{"compound": "CdN3", "space_group": "P21/c", "method": "HSE06+D3", "volume [A^3/atom]": 15.4}